Computed values

Formula  Case  Functional  Remark  log K for binding at 25 °C
displacement of H2O from [In(NH2OH)2(H2O)4]³⁺ by NH2OH to form [In(NH2OH)3(H2O)3]³⁺ in aqueous solution  ligand, in any protonation state: hydroxylamine  r2SCAN-D4/SMD//B3LYP-D4 with no outer waters  the same calculation in ωB97M-V/SMD missed its lab check; the method's mean absolute error on like measurements is 8.8 log units  4.0